Simulation summary

BeZn2SeTeS [No. 8] by PET-OMat-S (machine-learned potential) => compression modulus 58 GPa
BaSrMg4Ag6 [P6/mmm] by PET-OMat-S (machine-learned potential) => compression modulus 46 GPa
Ru3PtNi2 [No. 156] by PBEsol => compression modulus 283 GPa
Zn3S2Te [P3m1] by PBEsol => compression modulus 65 GPa
ZnTiO3 [No. 36] by PBEsol => compression modulus 160 GPa
PdNiAgSn [I-4m2] by SevenNet-0 (machine-learned potential) (remark: doubtful: it relaxed to a cell whose proportions differ from the given one's by over 8%) => compression modulus 120 GPa
ScPtPd2 [P4/mmm] by MACE-MPA-0 (machine-learned potential) => compression modulus 154 GPa
BaSr2Cu6Ga3 [No. 12] by PBEsol => compression modulus 59 GPa